DFT results

| Crystal | Space group | experiment | Method | Result |
|---|---|---|---|---|
| Sr8Ti7O20(O2)2 | Cmce | - | r²SCAN+U | density 5.03 g/cm3; decomposition energy ΔEd (compound minus competing phases) 52 meV/atom |
| Ge2TeI2 | R-3m | - | rev-vdW-DF2 | density 5.44 g/cm3; decomposition energy ΔEd (compound minus competing phases) 19 meV/atom |
| Ca3P2 | Ia-3 | Ca3P2 (trigonal, R3m): density 2.51 g/cm³ | r²SCAN | density 2.01 g/cm3; decomposition energy ΔEd (compound minus competing phases) 17 meV/atom; atomization energy per atom 3.92 eV atom⁻¹ |
| NiInSb | F-43m | - | r²SCAN | density 8.14 g/cm3; decomposition energy ΔEd (compound minus competing phases) 63 meV/atom; atomization energy per atom 3.37 eV atom⁻¹; DOS at the Fermi level 0.34 per eV per atom |